First-principles data

1. Ir₂RuCa₄ in C2/m, monoclinic: r2SCAN meta-GGA mean interband ε2 from 800 to 2500 nm 9.5
2. RhPt₂Te₆ in C2/m, monoclinic: r2SCAN+rVV10 mean interband ε2 from 800 to 2500 nm 17
3. PdY₄S₃ in Cmmm, orthorhombic: r2SCAN meta-GGA mean interband ε2 from 800 to 2500 nm 25
4. GaCr₂W in P4/mmm, tetragonal: r2SCAN meta-GGA mean interband ε2 from 800 to 2500 nm 20